1. ordered Hf0.5Zr0.5Se2 (P21/c, No. 14): PET-OMAD-S (machine-learned potential) enthalpy of formation -1.20 eV atom⁻¹